First-principles data

With LDA+SOC, we obtain for TiGe (space group F-43m, no. 216) a theoretical smallest valence-to-conduction band gap at the same k-point of 0.168 eV.
With PBE, we obtain for Fe3Pt2Co3 (space group P-4m2, no. 115) (under biaxial strain of -0.5% in the (001) plane) a density of states within about 0.2 eV of the Fermi energy of 0.968 states/eV per atom, a spin polarisation near the Fermi level of -59.44 %, a largest local magnetic moment (spin contribution) of 2.785 Bohr magnetons, a total energy per atom referenced to zero strain of 0.518 meV per atom and a half-trace of the in-plane stress tensor (compression negative) of -1.145 GPa.
Calculations on Zr3CN (space group R3c) (+2% biaxial strain in the (10-10) plane) with PBEsol yield a density of states within about 0.2 eV of the Fermi energy of 0.742 states/eV per atom.
With PBEsol, we obtain for IrPt3Si4 (space group Pm) a heat of formation of -0.75 eV/atom.
With PET-OMAD-S (machine-learned potential), we obtain for Cd3SnTe4 (space group Imma, no. 74) a mean atomic volume of 27.8 Å^3/atom.
With r2SCAN, we obtain for In2GaAs3 (space group I-4m2, no. 119) (remark: doubtful: it includes the strain energy of another functional's geometry) a heat of formation of -0.39 eV/atom.
With PBEsol, we obtain for zinc metasilicate ilmenite (remark: doubtful: it includes the strain energy of another functional's geometry) an energy per atom referenced to the C2/m structure of -82.61 meV per atom.
Calculations on TaNb3As2Sb2 (space group Pmm2) with rSCAN (remark: doubtful: it includes the strain energy of another functional's geometry) yield a heat of formation of -0.43 eV/atom.